Relaxed structures from a DFT study of RhCl(PF3)2 adsorbed on Rh(211) precovered with 7.3 CO per nm²

They can include metastable forms and reference structures, such as a clean host or a free molecule. Learned potentials proposed many of the starting structures, and made any amorphous part.

A slab (C13ClF6O13P2Rh121), relaxed in rev-vdW-DF2 with the first 60 atoms held:
156
Lattice="13.4753 0 0 -2.6951 13.2031 0 0 0 25" pbc="T T F"
Rh 6.738 0 6
Rh -0.27 1.32 6
Rh 6.199 2.641 6
Rh -0.808 3.961 6
Rh 5.66 5.281 6
Rh -1.347 6.601 6
Rh 5.121 7.922 6
Rh -1.887 9.242 6
Rh 4.582 10.562 6
Rh -2.426 11.883 6
Rh 2.156 0.44 6.778
Rh 8.624 1.76 6.778
Rh 1.617 3.081 6.778
Rh 8.085 4.401 6.778
Rh 1.078 5.721 6.778
Rh 7.546 7.042 6.778
Rh 0.539 8.362 6.778
Rh 7.007 9.682 6.778
Rh 0 11.002 6.778
Rh 6.468 12.323 6.778
Rh 11.05 0.88 7.556
Rh 4.043 2.2 7.556
Rh 10.511 3.521 7.556
Rh 3.504 4.841 7.556
Rh 9.972 6.161 7.556
Rh 2.965 7.482 7.556
Rh 9.433 8.802 7.556
Rh 2.426 10.122 7.556
Rh 8.894 11.443 7.556
Rh 1.887 12.763 7.556
Rh 0 0 8.334
Rh 6.468 1.32 8.334
Rh -0.539 2.641 8.334
Rh 5.929 3.961 8.334
Rh -1.078 5.281 8.334
Rh 5.39 6.601 8.334
Rh -1.617 7.922 8.334
Rh 4.851 9.242 8.334
Rh -2.156 10.562 8.334
Rh 4.312 11.883 8.334
Rh 8.894 0.44 9.112
Rh 1.887 1.76 9.112
Rh 8.355 3.081 9.112
Rh 1.347 4.401 9.112
Rh 7.816 5.721 9.112
Rh 0.808 7.042 9.112
Rh 7.277 8.362 9.112
Rh 0.27 9.682 9.112
Rh 6.738 11.002 9.112
Rh -0.269 12.323 9.112
Rh 4.312 0.88 9.89
Rh 10.78 2.2 9.89
Rh 3.773 3.521 9.89
Rh 10.241 4.841 9.89
Rh 3.234 6.161 9.89
Rh 9.702 7.482 9.89
Rh 2.695 8.802 9.89
Rh 9.163 10.122 9.89
Rh 2.156 11.443 9.89
Rh 8.624 12.763 9.89
Rh 6.188 2.644 10.631
Rh 5.65 5.288 10.633
Rh 5.114 7.924 10.641
Rh 4.575 10.564 10.64
Rh 11.038 11.883 10.637
Rh 4.035 13.193 10.622
Rh 13.191 1.317 10.656
Rh 12.657 3.958 10.66
Rh 12.112 6.597 10.663
Rh 11.577 9.242 10.65
Rh 2.131 0.426 11.42
Rh 8.6 1.755 11.427
Rh 1.589 3.079 11.421
Rh 8.065 4.396 11.419
Rh 1.05 5.715 11.427
Rh 7.525 7.045 11.406
Rh 0.517 8.356 11.414
Rh 6.986 9.685 11.419
Rh -0.029 11.004 11.42
Rh 6.438 12.334 11.431
Rh 11.036 0.877 12.214
Rh 4.046 2.222 12.152
Rh 10.514 3.516 12.213
Rh 3.503 4.838 12.21
Rh 9.973 6.163 12.202
Rh 2.956 7.481 12.197
Rh 9.432 8.801 12.195
Rh 2.44 10.114 12.188
Rh 8.888 11.442 12.181
Rh 1.886 12.765 12.171
Rh 6.441 1.325 12.974
Rh 5.932 3.979 13
Rh 5.379 6.587 12.976
Rh 11.294 10.573 12.962
Rh 4.287 11.903 12.977
Rh 10.769 13.182 12.968
Rh 12.904 2.596 13.101
Rh 12.343 5.27 13.071
Rh 11.809 7.946 13.085
Rh 4.814 9.243 13.083
Rh 1.926 1.73 13.748
Rh 8.29 3.093 13.72
Rh 7.763 5.729 13.69
Rh 0.26 9.706 13.747
Rh 6.712 11.045 13.745
Rh 8.817 0.435 13.784
Rh 1.321 4.376 13.838
Rh 0.763 7.05 13.824
Rh 7.227 8.341 13.763
Rh -0.318 12.304 13.849
Rh 4.288 0.868 14.446
Rh 3.833 3.504 14.524
Rh 9.17 10.14 14.517
Rh 2.152 11.414 14.476
Rh 10.723 2.191 14.575
Rh 10.16 4.827 14.588
Rh 3.261 6.181 14.553
Rh 9.614 7.446 14.558
Rh 2.7 8.781 14.598
Rh 8.651 12.756 14.557
C 5.879 9.497 14.846
C 0.512 2.673 14.876
C -0.046 5.492 14.915
C -0.689 8.304 14.867
Rh 6.2 2.504 15.395
C -0.597 12.204 15.679
Cl 7.912 0.787 15.942
C 3.063 4.726 15.932
C 9.504 11.503 15.944
O 0.265 2.519 16.024
O -0.384 5.429 16.046
O -0.979 8.336 16.015
C 8.935 8.746 15.967
O 5.639 9.511 16.009
C 2.417 10.145 16.035
C 11.145 0.844 16.08
C 10.671 3.546 16.083
C 10.108 6.233 16.087
C 3.377 7.508 16.055
F 6.906 5.621 16.274
P 4.832 1.357 16.836
P 6.644 4.142 16.79
O -0.738 12.125 16.817
O 2.693 4.569 17.032
O 9.945 11.556 17.022
O 8.539 8.714 17.065
F 2.29 13.017 17.148
O 11.147 0.822 17.244
F 3.333 1.623 17.244
O 10.831 3.575 17.235
O 10.249 6.299 17.24
O 3.669 7.54 17.183
O 2.328 10.255 17.194
F 7.895 3.997 17.72
F 5.571 4.518 17.865
F 5.43 1.797 18.247

A slab (C13ClF6O13P2Rh121), relaxed in rev-vdW-DF2 with the first 60 atoms held:
156
Lattice="13.4753 0 0 -2.6951 13.2031 0 0 0 25" pbc="T T F"
Rh 6.738 0 6
Rh -0.27 1.32 6
Rh 6.199 2.641 6
Rh -0.808 3.961 6
Rh 5.66 5.281 6
Rh -1.347 6.601 6
Rh 5.121 7.922 6
Rh -1.887 9.242 6
Rh 4.582 10.562 6
Rh -2.426 11.883 6
Rh 2.156 0.44 6.778
Rh 8.624 1.76 6.778
Rh 1.617 3.081 6.778
Rh 8.085 4.401 6.778
Rh 1.078 5.721 6.778
Rh 7.546 7.042 6.778
Rh 0.539 8.362 6.778
Rh 7.007 9.682 6.778
Rh 0 11.002 6.778
Rh 6.468 12.323 6.778
Rh 11.05 0.88 7.556
Rh 4.043 2.2 7.556
Rh 10.511 3.521 7.556
Rh 3.504 4.841 7.556
Rh 9.972 6.161 7.556
Rh 2.965 7.482 7.556
Rh 9.433 8.802 7.556
Rh 2.426 10.122 7.556
Rh 8.894 11.443 7.556
Rh 1.887 12.763 7.556
Rh 0 0 8.334
Rh 6.468 1.32 8.334
Rh -0.539 2.641 8.334
Rh 5.929 3.961 8.334
Rh -1.078 5.281 8.334
Rh 5.39 6.601 8.334
Rh -1.617 7.922 8.334
Rh 4.851 9.242 8.334
Rh -2.156 10.562 8.334
Rh 4.312 11.883 8.334
Rh 8.894 0.44 9.112
Rh 1.887 1.76 9.112
Rh 8.355 3.081 9.112
Rh 1.347 4.401 9.112
Rh 7.816 5.721 9.112
Rh 0.808 7.042 9.112
Rh 7.277 8.362 9.112
Rh 0.27 9.682 9.112
Rh 6.738 11.002 9.112
Rh -0.269 12.323 9.112
Rh 4.312 0.88 9.89
Rh 10.78 2.2 9.89
Rh 3.773 3.521 9.89
Rh 10.241 4.841 9.89
Rh 3.234 6.161 9.89
Rh 9.702 7.482 9.89
Rh 2.695 8.802 9.89
Rh 9.163 10.122 9.89
Rh 2.156 11.443 9.89
Rh 8.624 12.763 9.89
Rh 6.186 2.643 10.632
Rh 5.646 5.288 10.635
Rh 5.112 7.925 10.641
Rh 4.585 10.565 10.636
Rh 11.04 11.88 10.643
Rh 4.035 13.193 10.622
Rh 13.189 1.318 10.657
Rh 12.654 3.961 10.652
Rh 12.112 6.602 10.658
Rh 11.58 9.235 10.658
Rh 2.128 0.427 11.416
Rh 8.6 1.756 11.423
Rh 1.589 3.078 11.421
Rh 8.064 4.397 11.417
Rh 1.047 5.712 11.418
Rh 7.527 7.045 11.407
Rh 0.522 8.342 11.448
Rh 6.987 9.684 11.421
Rh -0.026 11 11.432
Rh 6.438 12.338 11.429
Rh 11.039 0.882 12.217
Rh 4.045 2.218 12.154
Rh 10.511 3.518 12.206
Rh 3.511 4.835 12.209
Rh 9.975 6.172 12.197
Rh 2.957 7.48 12.199
Rh 9.422 8.803 12.197
Rh 2.438 10.12 12.188
Rh 8.891 11.447 12.183
Rh 1.883 12.763 12.174
Rh 6.444 1.326 12.97
Rh 5.941 3.978 13.005
Rh 12.365 5.28 12.973
Rh 5.376 6.588 12.972
Rh 11.285 10.57 12.988
Rh 4.284 11.904 12.975
Rh 10.768 13.188 12.97
Rh 12.908 2.62 13.108
Rh 4.8 9.249 13.078
Rh 11.816 7.931 13.158
Rh 8.306 3.098 13.718
Rh 7.765 5.728 13.686
Rh 0.259 9.691 13.749
Rh 6.704 11.051 13.739
Rh 8.824 0.442 13.779
Rh 1.922 1.736 13.752
Rh 1.339 4.382 13.761
Rh 7.205 8.34 13.773
Rh 0.756 6.967 13.864
Rh -0.319 12.321 13.855
Rh 4.295 0.868 14.447
Rh 3.849 3.502 14.528
Rh 9.579 7.436 14.55
Rh 9.123 10.141 14.517
Rh 2.14 11.41 14.48
Rh 10.739 2.205 14.571
Rh 10.222 4.848 14.577
Rh 3.272 6.166 14.561
Rh 2.674 8.761 14.587
Rh 8.651 12.762 14.568
C 5.854 9.516 14.841
C 0.54 2.823 14.86
C -1.196 8.928 14.862
Rh 6.219 2.485 15.395
C 0.33 6.429 15.592
C -0.678 12.332 15.672
Cl 7.932 0.769 15.941
C 8.83 8.716 15.943
O 0.336 2.713 16.025
C 10.9 3.622 16.03
C 3.211 4.736 15.978
C 3.432 7.531 16.037
O -1.456 8.955 16.012
O 5.609 9.559 16.002
C 2.185 10.072 16.009
C 9.437 11.484 15.971
C 11.17 0.869 16.079
C 10.185 6.254 16.063
F 6.902 5.601 16.285
O 0.073 6.135 16.674
P 4.87 1.317 16.835
P 6.74 4.103 16.787
O -0.873 12.315 16.805
O 8.419 8.666 17.035
O 11.226 3.68 17.146
O 2.897 4.594 17.098
O 1.939 10.148 17.15
O 9.848 11.513 17.061
F 2.29 12.962 17.111
O 11.178 0.871 17.244
O 10.388 6.353 17.206
O 3.747 7.586 17.158
F 3.389 1.618 17.279
F 8.082 3.979 17.588
F 5.77 4.418 17.974
F 5.513 1.7 18.242

A slab (C13ClF6O13P2Rh121), relaxed in rev-vdW-DF2 with the first 60 atoms held:
156
Lattice="13.4753 0 0 -2.6951 13.2031 0 0 0 25" pbc="T T F"
Rh 6.738 0 6
Rh -0.27 1.32 6
Rh 6.199 2.641 6
Rh -0.808 3.961 6
Rh 5.66 5.281 6
Rh -1.347 6.601 6
Rh 5.121 7.922 6
Rh -1.887 9.242 6
Rh 4.582 10.562 6
Rh -2.426 11.883 6
Rh 2.156 0.44 6.778
Rh 8.624 1.76 6.778
Rh 1.617 3.081 6.778
Rh 8.085 4.401 6.778
Rh 1.078 5.721 6.778
Rh 7.546 7.042 6.778
Rh 0.539 8.362 6.778
Rh 7.007 9.682 6.778
Rh 0 11.002 6.778
Rh 6.468 12.323 6.778
Rh 11.05 0.88 7.556
Rh 4.043 2.2 7.556
Rh 10.511 3.521 7.556
Rh 3.504 4.841 7.556
Rh 9.972 6.161 7.556
Rh 2.965 7.482 7.556
Rh 9.433 8.802 7.556
Rh 2.426 10.122 7.556
Rh 8.894 11.443 7.556
Rh 1.887 12.763 7.556
Rh 0 0 8.334
Rh 6.468 1.32 8.334
Rh -0.539 2.641 8.334
Rh 5.929 3.961 8.334
Rh -1.078 5.281 8.334
Rh 5.39 6.601 8.334
Rh -1.617 7.922 8.334
Rh 4.851 9.242 8.334
Rh -2.156 10.562 8.334
Rh 4.312 11.883 8.334
Rh 8.894 0.44 9.112
Rh 1.887 1.76 9.112
Rh 8.355 3.081 9.112
Rh 1.347 4.401 9.112
Rh 7.816 5.721 9.112
Rh 0.808 7.042 9.112
Rh 7.277 8.362 9.112
Rh 0.27 9.682 9.112
Rh 6.738 11.002 9.112
Rh -0.269 12.323 9.112
Rh 4.312 0.88 9.89
Rh 10.78 2.2 9.89
Rh 3.773 3.521 9.89
Rh 10.241 4.841 9.89
Rh 3.234 6.161 9.89
Rh 9.702 7.482 9.89
Rh 2.695 8.802 9.89
Rh 9.163 10.122 9.89
Rh 2.156 11.443 9.89
Rh 8.624 12.763 9.89
Rh 6.187 2.644 10.631
Rh 5.646 5.287 10.639
Rh 5.111 7.923 10.645
Rh 4.575 10.562 10.641
Rh 11.041 11.883 10.64
Rh 4.035 13.193 10.622
Rh 13.192 1.321 10.66
Rh 12.657 3.958 10.653
Rh 12.112 6.597 10.654
Rh 11.58 9.239 10.653
Rh 2.132 0.429 11.423
Rh 8.6 1.755 11.426
Rh 1.591 3.081 11.428
Rh 8.061 4.396 11.419
Rh 1.046 5.714 11.431
Rh 7.522 7.042 11.407
Rh 0.52 8.354 11.423
Rh 6.986 9.684 11.42
Rh -0.027 11.002 11.424
Rh 6.439 12.333 11.429
Rh 11.037 0.878 12.216
Rh 4.048 2.224 12.152
Rh 10.509 3.513 12.204
Rh 3.496 4.837 12.216
Rh 9.97 6.166 12.196
Rh 2.954 7.479 12.203
Rh 9.433 8.803 12.197
Rh 2.441 10.109 12.188
Rh 8.893 11.444 12.184
Rh 1.889 12.767 12.172
Rh 6.442 1.326 12.972
Rh 5.94 3.978 13.007
Rh 12.343 5.268 12.963
Rh 5.378 6.587 12.986
Rh 11.299 10.568 12.966
Rh 4.287 11.9 12.976
Rh 10.77 13.188 12.971
Rh 12.911 2.614 13.11
Rh 11.819 7.93 13.088
Rh 4.818 9.242 13.093
Rh 1.928 1.75 13.744
Rh 8.301 3.095 13.725
Rh 7.774 5.73 13.691
Rh 0.261 9.69 13.746
Rh 6.718 11.046 13.743
Rh 8.819 0.436 13.784
Rh 7.238 8.337 13.762
Rh 1.291 4.401 13.879
Rh 0.746 7.016 13.867
Rh -0.318 12.304 13.851
Rh 4.286 0.874 14.435
Rh 3.858 3.51 14.535
Rh 9.177 10.144 14.526
Rh 2.148 11.408 14.466
Rh 10.729 2.202 14.567
Rh 10.222 4.841 14.574
Rh 3.288 6.174 14.571
Rh 9.627 7.45 14.555
Rh 2.708 8.79 14.607
Rh 8.648 12.76 14.562
C 5.902 9.498 14.849
C 0.533 2.741 14.903
C -0.658 8.238 14.883
C 0.547 5.632 15.318
Rh 6.209 2.466 15.42
C -0.613 12.207 15.677
Cl 7.878 0.711 15.933
O 0.31 2.501 16.042
C 10.929 3.612 16.019
C 3.394 4.763 16.021
O -0.981 8.33 16.021
C 8.974 8.748 15.979
O 5.682 9.517 16.016
C 2.607 10.2 16.027
C 9.485 11.516 15.959
C 11.085 0.852 16.078
C 10.184 6.235 16.069
C 3.431 7.539 16.051
F 6.977 5.57 16.281
O 0.189 5.559 16.428
P 6.838 4.07 16.788
O -0.765 12.133 16.814
P 4.8 1.388 16.859
O 9.91 11.574 17.043
O 11.284 3.668 17.125
O 8.595 8.707 17.083
F 2.201 13.039 17.147
O 11.033 0.84 17.241
F 3.293 1.679 17.216
O 3.176 4.647 17.165
O 10.352 6.306 17.219
O 3.744 7.582 17.172
O 2.677 10.355 17.181
F 8.228 3.926 17.501
F 5.96 4.395 18.04
F 5.363 1.793 18.289

A slab (C13ClF6O13P2Rh121), relaxed in rev-vdW-DF2 with the first 60 atoms held:
156
Lattice="13.4753 0 0 -2.6951 13.2031 0 0 0 25" pbc="T T F"
Rh 6.738 0 6
Rh -0.27 1.32 6
Rh 6.199 2.641 6
Rh -0.808 3.961 6
Rh 5.66 5.281 6
Rh -1.347 6.601 6
Rh 5.121 7.922 6
Rh -1.887 9.242 6
Rh 4.582 10.562 6
Rh -2.426 11.883 6
Rh 2.156 0.44 6.778
Rh 8.624 1.76 6.778
Rh 1.617 3.081 6.778
Rh 8.085 4.401 6.778
Rh 1.078 5.721 6.778
Rh 7.546 7.042 6.778
Rh 0.539 8.362 6.778
Rh 7.007 9.682 6.778
Rh 0 11.002 6.778
Rh 6.468 12.323 6.778
Rh 11.05 0.88 7.556
Rh 4.043 2.2 7.556
Rh 10.511 3.521 7.556
Rh 3.504 4.841 7.556
Rh 9.972 6.161 7.556
Rh 2.965 7.482 7.556
Rh 9.433 8.802 7.556
Rh 2.426 10.122 7.556
Rh 8.894 11.443 7.556
Rh 1.887 12.763 7.556
Rh 0 0 8.334
Rh 6.468 1.32 8.334
Rh -0.539 2.641 8.334
Rh 5.929 3.961 8.334
Rh -1.078 5.281 8.334
Rh 5.39 6.601 8.334
Rh -1.617 7.922 8.334
Rh 4.851 9.242 8.334
Rh -2.156 10.562 8.334
Rh 4.312 11.883 8.334
Rh 8.894 0.44 9.112
Rh 1.887 1.76 9.112
Rh 8.355 3.081 9.112
Rh 1.347 4.401 9.112
Rh 7.816 5.721 9.112
Rh 0.808 7.042 9.112
Rh 7.277 8.362 9.112
Rh 0.27 9.682 9.112
Rh 6.738 11.002 9.112
Rh -0.269 12.323 9.112
Rh 4.312 0.88 9.89
Rh 10.78 2.2 9.89
Rh 3.773 3.521 9.89
Rh 10.241 4.841 9.89
Rh 3.234 6.161 9.89
Rh 9.702 7.482 9.89
Rh 2.695 8.802 9.89
Rh 9.163 10.122 9.89
Rh 2.156 11.443 9.89
Rh 8.624 12.763 9.89
Rh 6.187 2.644 10.631
Rh 5.646 5.288 10.638
Rh 5.111 7.923 10.645
Rh 4.575 10.562 10.641
Rh 11.041 11.883 10.64
Rh 4.035 13.193 10.622
Rh 13.192 1.321 10.66
Rh 12.658 3.958 10.653
Rh 12.112 6.597 10.654
Rh 11.579 9.239 10.653
Rh 2.132 0.429 11.423
Rh 8.6 1.755 11.426
Rh 1.591 3.081 11.428
Rh 8.061 4.396 11.419
Rh 1.046 5.714 11.431
Rh 7.522 7.043 11.407
Rh 0.521 8.354 11.423
Rh 6.986 9.684 11.421
Rh -0.027 11.001 11.424
Rh 6.439 12.334 11.429
Rh 11.038 0.878 12.216
Rh 4.048 2.224 12.152
Rh 10.509 3.513 12.204
Rh 3.496 4.836 12.216
Rh 9.97 6.166 12.196
Rh 2.954 7.479 12.203
Rh 9.433 8.803 12.197
Rh 2.441 10.11 12.19
Rh 8.893 11.444 12.184
Rh 1.888 12.767 12.171
Rh 6.443 1.326 12.971
Rh 5.94 3.979 13.007
Rh 12.343 5.268 12.963
Rh 5.378 6.587 12.985
Rh 11.299 10.568 12.966
Rh 4.288 11.9 12.976
Rh 10.771 13.188 12.971
Rh 12.911 2.613 13.111
Rh 11.819 7.93 13.088
Rh 4.818 9.242 13.091
Rh 1.928 1.75 13.745
Rh 8.302 3.096 13.724
Rh 7.774 5.731 13.69
Rh 0.261 9.69 13.746
Rh 6.718 11.047 13.743
Rh 8.819 0.436 13.784
Rh 7.237 8.338 13.764
Rh -0.317 12.304 13.85
Rh 1.291 4.4 13.879
Rh 0.746 7.015 13.866
Rh 4.288 0.872 14.436
Rh 3.858 3.509 14.535
Rh 9.176 10.145 14.526
Rh 2.15 11.409 14.47
Rh 10.729 2.202 14.568
Rh 10.222 4.842 14.574
Rh 3.288 6.173 14.571
Rh 9.626 7.45 14.555
Rh 2.708 8.787 14.606
Rh 8.649 12.761 14.562
C 5.898 9.5 14.849
C 0.533 2.741 14.903
C -0.659 8.239 14.882
C 0.544 5.632 15.317
Rh 6.21 2.47 15.416
C -0.607 12.195 15.677
Cl 7.88 0.716 15.932
O 0.309 2.502 16.042
C 10.926 3.611 16.02
C 3.388 4.761 16.02
O -0.981 8.331 16.02
C 8.968 8.747 15.977
O 5.674 9.524 16.014
C 2.542 10.179 16.033
C 9.488 11.516 15.958
C 11.086 0.851 16.078
C 10.184 6.236 16.069
C 3.431 7.539 16.051
F 6.98 5.572 16.285
O 0.184 5.559 16.426
P 6.833 4.072 16.79
O -0.753 12.113 16.814
P 4.806 1.381 16.854
O 9.915 11.575 17.041
O 11.278 3.667 17.128
O 8.585 8.706 17.079
F 2.229 13.033 17.146
O 11.033 0.839 17.241
F 3.296 1.654 17.214
O 3.167 4.642 17.163
O 10.354 6.308 17.218
O 3.745 7.582 17.172
O 2.557 10.321 17.192
F 8.219 3.922 17.509
F 5.95 4.398 18.038
F 5.364 1.795 18.283

A slab (C13ClF6O13P2Rh121), relaxed in rev-vdW-DF2 with the first 60 atoms held:
156
Lattice="13.4753 0 0 -2.6951 13.2031 0 0 0 25" pbc="T T F"
Rh 6.738 0 6
Rh -0.27 1.32 6
Rh 6.199 2.641 6
Rh -0.808 3.961 6
Rh 5.66 5.281 6
Rh -1.347 6.601 6
Rh 5.121 7.922 6
Rh -1.887 9.242 6
Rh 4.582 10.562 6
Rh -2.426 11.883 6
Rh 2.156 0.44 6.778
Rh 8.624 1.76 6.778
Rh 1.617 3.081 6.778
Rh 8.085 4.401 6.778
Rh 1.078 5.721 6.778
Rh 7.546 7.042 6.778
Rh 0.539 8.362 6.778
Rh 7.007 9.682 6.778
Rh 0 11.002 6.778
Rh 6.468 12.323 6.778
Rh 11.05 0.88 7.556
Rh 4.043 2.2 7.556
Rh 10.511 3.521 7.556
Rh 3.504 4.841 7.556
Rh 9.972 6.161 7.556
Rh 2.965 7.482 7.556
Rh 9.433 8.802 7.556
Rh 2.426 10.122 7.556
Rh 8.894 11.443 7.556
Rh 1.887 12.763 7.556
Rh 0 0 8.334
Rh 6.468 1.32 8.334
Rh -0.539 2.641 8.334
Rh 5.929 3.961 8.334
Rh -1.078 5.281 8.334
Rh 5.39 6.601 8.334
Rh -1.617 7.922 8.334
Rh 4.851 9.242 8.334
Rh -2.156 10.562 8.334
Rh 4.312 11.883 8.334
Rh 8.894 0.44 9.112
Rh 1.887 1.76 9.112
Rh 8.355 3.081 9.112
Rh 1.347 4.401 9.112
Rh 7.816 5.721 9.112
Rh 0.808 7.042 9.112
Rh 7.277 8.362 9.112
Rh 0.27 9.682 9.112
Rh 6.738 11.002 9.112
Rh -0.269 12.323 9.112
Rh 4.312 0.88 9.89
Rh 10.78 2.2 9.89
Rh 3.773 3.521 9.89
Rh 10.241 4.841 9.89
Rh 3.234 6.161 9.89
Rh 9.702 7.482 9.89
Rh 2.695 8.802 9.89
Rh 9.163 10.122 9.89
Rh 2.156 11.443 9.89
Rh 8.624 12.763 9.89
Rh 13.193 1.315 10.637
Rh 6.19 2.636 10.641
Rh 12.656 3.968 10.622
Rh 5.65 5.274 10.636
Rh 12.108 6.603 10.648
Rh 11.577 9.238 10.644
Rh 11.036 11.874 10.63
Rh 5.102 7.916 10.657
Rh 4.556 10.555 10.661
Rh 4.018 13.195 10.668
Rh 2.141 0.451 11.436
Rh 8.603 1.75 11.405
Rh 1.586 3.081 11.412
Rh 8.06 4.399 11.397
Rh 1.072 5.7 11.444
Rh 7.509 7.037 11.416
Rh 0.513 8.359 11.412
Rh 6.99 9.68 11.414
Rh -0.013 10.998 11.407
Rh 6.426 12.308 11.419
Rh 11.054 0.867 12.155
Rh 4.059 2.192 12.191
Rh 10.52 3.519 12.174
Rh 3.511 4.843 12.164
Rh 9.965 6.158 12.204
Rh 2.963 7.492 12.192
Rh 9.426 8.823 12.191
Rh 2.425 10.114 12.215
Rh 8.895 11.444 12.205
Rh 1.89 12.766 12.215
Rh 12.914 2.607 12.982
Rh 5.909 3.947 12.977
Rh 12.367 5.273 13.009
Rh -2.155 10.578 12.982
Rh 10.781 13.18 12.979
Rh 6.467 1.319 13.099
Rh 5.43 6.548 13.121
Rh 11.83 7.956 13.095
Rh 4.813 9.219 13.059
Rh 4.317 11.875 13.126
Rh 1.847 1.714 13.719
Rh 8.362 3.102 13.734
Rh 0.762 7.056 13.749
Rh 7.27 8.342 13.731
Rh 0.227 9.706 13.699
Rh -0.322 12.318 13.694
Rh 8.941 0.431 13.761
Rh 1.298 4.394 13.801
Rh 7.818 5.687 13.762
Rh 6.733 11.003 13.784
Rh 10.784 2.217 14.474
Rh 3.792 3.511 14.463
Rh 10.234 4.792 14.508
Rh 3.216 6.169 14.498
Rh 8.638 12.796 14.504
Rh 4.272 0.901 14.591
Rh 9.667 7.502 14.602
Rh 2.578 8.78 14.624
Rh 9.14 10.126 14.612
Rh 2.068 11.456 14.618
C -0.14 5.536 14.808
C 5.858 9.332 14.826
C 7.604 1.595 14.866
C 5.12 6.097 15.095
C 11.583 8.072 15.068
C 4.052 11.777 15.099
Rh 13.156 1.319 15.389
C 8.888 5.864 15.634
C 4.571 2.371 15.944
Cl 1.449 3.053 15.861
O -0.524 5.498 15.936
C 8.197 11.394 15.876
O 7.383 1.543 16.03
O 5.593 9.211 15.977
C 1.625 9.96 15.957
O 5.703 6.005 16.108
C 2.749 7.427 16.063
O -1.332 8.362 16.057
C 9.134 8.803 16.117
O 4.609 11.871 16.123
C 1.639 12.811 16.117
F -1.613 11.747 16.458
O 8.514 5.635 16.729
P 11.524 2.25 16.765
O 7.685 11.423 16.931
P -2.296 13.102 16.892
O 4.866 2.599 17.048
F 10.916 3.708 17.022
O 1.117 9.869 17.006
O 2.644 7.194 17.201
O 8.962 8.713 17.265
O 1.537 12.788 17.278
F 10.408 1.348 17.407
F 1.515 0.435 17.849
F 10.194 12.525 17.961
F 12.435 2.352 18.078
